Computed values

We ran r²SCAN with spin–orbit coupling on C13H13N3OS (P2_1, no. 4) and found that its valence-band spin splitting is 11 meV and its conduction band spin-splitting energy is 0.00 meV. We ran r²SCAN with spin–orbit coupling on aluminum orthoborate (AlBO3) (Pnma, no. 62) and found that its valence-band spin splitting is 0.00 meV, its spin-splitting coefficient αVB is 0.00 eV Å, its conduction band spin-splitting energy is 0.00 meV and its linear spin-splitting coefficient of the conduction band is 0.00 eV Å. We ran r²SCAN with spin–orbit coupling on C7H5KO5S (P-1) and found that its valence-band spin splitting is 0.00 meV, its spin-splitting coefficient αVB is 0.00 eV Å, its conduction band spin-splitting energy is 0.00 meV and its linear spin-splitting coefficient of the conduction band is 0.00 eV Å. When Pd2OF2 (P1) is calculated with r²SCAN with spin–orbit coupling, the valence-band spin splitting is 36 meV and the conduction band spin-splitting energy is 33 meV.